First-principles data

| Formula | System | Functional | Remark | Result |
|---|---|---|---|---|
| β-Si3N4(0001) with 6.0 F and 6.0 NH per nm² | recoil ejection of H from the surface, kick along the outward normal to the H atom, which has 1 H-N bond to the surface and lies 0.45 Å below the highest atom, 1.50 nm² cell at 0 K | r²SCAN molecular dynamics | not checked against measurements | estimated final outward KE of ejected H following a recoil of 5.455 eV 0.19 eV; estimated final outward KE of ejected H following a recoil of 7.332 eV 2.14 eV |
| amorphous SiO2 with 2.1 OSiMe3 and 2.1 OH per nm² | recoil ejection of H from the surface, PKA: outermost H with 1 H–C bond to the surface, direction: outward normal, cell: 1.45 nm², temperature: 0 K | r²SCAN molecular dynamics | not checked against measurements; a learned potential made the glass | estimated final outward KE of ejected H following a recoil of 4.964 eV 0.01 eV; estimated final outward KE of ejected H following a recoil of 5.237 eV 0.21 eV; estimated final outward KE of ejected H following a recoil of 7.016 eV 2.04 eV |
| slab of Si0.5Ge0.5(100)-(2×1) with one H at each end of every surface dimer | recoil ejection of H from the surface, PKA: outermost H with 1 H–Ge bond to the surface, direction: outward normal, cell: 1.22 nm², temperature: 0 K | r²SCAN molecular dynamics | not checked against measurements | estimated final outward KE of ejected H following a recoil of 3.324 eV 0.09 eV; estimated final outward KE of ejected H following a recoil of 4.738 eV 1.53 eV |
| H-terminated Si(100)-(2×1) (one H per dimer atom) after addition of 0.8 HCl per nm² | recoil ejection of H from the surface, 1.18 nm² slab at 0 K, H launched along the outward normal from 0.49 Å below the top atom, 1 bond to substrate Si | r²SCAN molecular dynamics | not checked against measurements | estimated final outward KE of ejected H following a recoil of 3.693 eV 0.09 eV; estimated final outward KE of ejected H following a recoil of 5.203 eV 1.65 eV |